First-principles data

r2SCAN+rVV10 predicts that CdPbTe2 (P-42_1m) has a crystal density of 7.13 g cm⁻³, a formation energy with respect to competing phases of 105 meV/atom and a cohesive energy per atom of 2.74 eV atom⁻¹.
r2SCAN predicts that SnGeO4 (P2/c) has a crystal density of 6.77 g cm⁻³, a formation energy with respect to competing phases of 35 meV/atom and a cohesive energy per atom of 4.89 eV atom⁻¹.
LDA gives AgLa2Si3 (P-6m2) a crystal density of 6.06 g cm⁻³, a formation energy with respect to competing phases of 80 meV/atom and a DOS at the Fermi level of 0.61 per eV per atom.
r2SCAN+rVV10 predicts that TaHgSe2 (P-6m2) has a crystal density of 9.30 g cm⁻³, a formation energy with respect to competing phases of 27 meV/atom, a cohesive energy per atom of 4.30 eV atom⁻¹ and a DOS at the Fermi level of 0.32 per eV per atom.
r2SCAN+U predicts that NaCuO2 (sodium cuprate(III)) (Pmmn) has a crystal density of 4.40 g cm⁻³ and a formation energy with respect to competing phases of 15 meV/atom.
r2SCAN+rVV10 predicts that Ge3SbTe2 (P-3m1) has a crystal density of 6.59 g cm⁻³, a formation energy with respect to competing phases of 136 meV/atom, a cohesive energy per atom of 3.25 eV atom⁻¹ and a DOS at the Fermi level of 0.49 per eV per atom.
r2SCAN predicts that ZnSc5N6 (R3m) has a crystal density of 4.49 g cm⁻³, a formation energy with respect to competing phases of 129 meV/atom, a cohesive energy per atom of 5.89 eV atom⁻¹ and a DOS at the Fermi level of 0.32 per eV per atom.
r2SCAN predicts that Na5Cr3O6 (R-3m) has a crystal density of 3.50 g cm⁻³, a formation energy with respect to competing phases of 61 meV/atom, a cohesive energy per atom of 4.25 eV atom⁻¹ and a DOS at the Fermi level of 0.05 per eV per atom.
r2SCAN predicts that ScBiSr2O6 (P2_1/c) has a crystal density of 6.31 g cm⁻³, a formation energy with respect to competing phases of -57 meV/atom and a cohesive energy per atom of 5.37 eV atom⁻¹.
r2SCAN predicts that MgNi3C (Pm-3m) has a crystal density of 6.52 g cm⁻³, a formation energy with respect to competing phases of 55 meV/atom, a cohesive energy per atom of 4.75 eV atom⁻¹ and a DOS at the Fermi level of 0.96 per eV per atom.
r2SCAN+U gives MgVSiO4 (P4122) a crystal density of 4.10 g cm⁻³ and a formation energy with respect to competing phases of 30 meV/atom.
r2SCAN+D4 gives Nb2ScN2 (R-3m) a crystal density of 6.86 g cm⁻³ and a DOS at the Fermi level of 0.345 per eV per atom.